## amorphous HfO2 with 6.7 OH/nm², trimethylindium adsorbed on a full inhibitor layer of butanethiol (bound by BuSH + OH* → C4H9S* + H2O; 3.3 per nm²), less one molecule per cell,, 1.19 nm² cell
HSE06-D3(BJ)//r²SCAN+rVV10 results
remark: not checked against measurements; one patch of a glass that a learned potential made
non-dissociative adsorption energy (negative if bound): -1.11 eV

## OCH3-covered SiO2(101) in the α-cristobalite phase with an areal density of 4.9 OCH3/nm², reaction OMe* + MoCl5 → Cl* + MoCl4(OMe), 1.63 nm² cell, gas at 10 Pa
transition-state theory on optB88-vdW//r²SCAN+rVV10 results
remark: r2SCAN+rVV10 missed its lab check on sticking probabilities; an approximate top, which may be no true saddle; with estimated vibrations
Arrhenius activation energy of the reaction from the adsorbed state at 250 °C: 1.24 eV
log10 of the forward rate constant from the adsorbed state (s⁻¹) at 250 °C: -0.4
base-10 logarithm of the reverse rate coefficient in s⁻¹ at 250 °C: 0.3
log10 of the reactive sticking probability at 250 °C: -10.6

## clean W(110), MoF6 adsorbed on a full inhibitor layer of butanethiol (bound by BuSH → C4H9S* + ½ H2; 6.1 per nm²), less one molecule per cell,, 1.48 nm² cell, gas at 10 Pa
transition-state theory on optB88-vdW//r²SCAN+rVV10 results
remark: not checked against measurements; the inhibitors move aside, over an unknown barrier; the reference layer relaxed to a lower form; with estimated vibrations
log10 of the equilibrium fractional coverage of the molecular (non-dissociated) precursor state at 400 °C, ignoring its reactions: 0.0

## clean Ru(0001), bis(ethylcyclopentadienyl)ruthenium adsorbed on a full inhibitor layer of phenol (bound by phenol → C6H5O* + ½ H2; 2.5 per nm²), less one molecule per cell,, 1.57 nm² cell
r²SCAN+rVV10 results
shortest distance from the molecule's H to the surface's Ru: 2.14 Å
Ru height of the precursor above the pristine layer's top heavy atom: 2.6 Å
net charge of the adsorbed molecule by Bader charge analysis: -0.03 e

## bare TiN(100) slab, reaction Mo(CO)6 → Mo(CO)5* + CO* at a full inhibitor layer of isopropanol (bound by iPrOH → C3H7O* + ½ H2; 5.0 per nm²), less one molecule per cell,, 1.78 nm² cell
rev-vdW-DF2//r²SCAN+rVV10 results
remark: not checked against measurements
energy of the adsorbed products relative to the separated reactants: 0.98 eV

## clean Cu(111), (cyclopentadienyl)trimethoxohafnium adsorbed on a full inhibitor layer of aniline (bound by aniline → C6H6N* + ½ H2; 5.4 per nm²), less one molecule per cell,, 1.48 nm² cell
rev-vdW-DF2//r²SCAN+rVV10 results
remark: not checked against measurements
non-dissociative adsorption energy (negative if bound): -0.50 eV